| formula | symmetry | method | result |
|---|---|---|---|
| PdCd₂ | Pnma, no. 62 | DFT-LDA | ΔHf -0.3 eV per atom |
| PdGeSe | Pca2₁, no. 29 | HSE06 hybrid DFT | calculated bandgap 0.1 eV |